Simulation summary

At the DFT-r2SCAN level, the (0001) facet of intermetallic Zr₅GaSn₃ in P6₃/mcm (ZrGa (out of Zr₂Ga) termination above Zr₃Sn₃) shows an electron work function of 3.59 eV.
According to DFT-r2SCAN, the (101̄0) facet of intermetallic TaZn₂ in P6₃/mmc (a half layer of Zn termination above 2 Zn and Ta₂Zn) has an electron work function of 4.49 eV.